Calculated properties

* CrInF4 in P4/mmm: r²SCAN, averaged at 300 K direction-averaged hole mass 3.46 m0
* GeSiAsH in Pnma: r²SCAN+D4, averaged at 300 K direction-averaged hole mass 0.32 m0
* ScCuRa2O4 in P4/mmm: a calculation of effective masses (r²SCAN on HSE06's structure, without spin-orbit coupling) direction-averaged hole mass 3.90 m0, electron effective mass for density of states calculations 3.91 m0, smallest principal value of the conduction-band effective mass tensor 1.36 m0, m*e along the heaviest axis 2.46 m0, CB to CB+1 separation ΔE at the CBM k-point 1.28 eV, DOS effective mass md* for holes 10.62 m0
* HfMgN2 in I41/amd: a calculation of effective masses (r²SCAN on HSE06's structure, without spin-orbit coupling) direction-averaged hole mass 0.63 m0, electron effective mass for density of states calculations 0.38 m0, smallest principal value of the conduction-band effective mass tensor 0.20 m0, m*e along the heaviest axis 1.38 m0, CB to CB+1 separation ΔE at the CBM k-point 2.43 eV, r2SCAN DOS effective mass of holes 1.34 m0